Formula  Theory  Remark  Result
glassy B-Y-O (cation ratio B:Y = 68:32)  r2SCAN+rVV10  a learned potential made the glass  density 3.434 g/cm³; Young's modulus 82.3 GPa; mean coordination of the cations 4.45; mean bond length 1.880 Å; formation energy -3.02 eV/atom
glassy zinc indium silicon oxide (In/(Zn+In+Si) = 0.2, Si/(Zn+In+Si) = 0.14)  DFT (r2SCAN)  a learned potential made the glass  static dielectric constant 12.1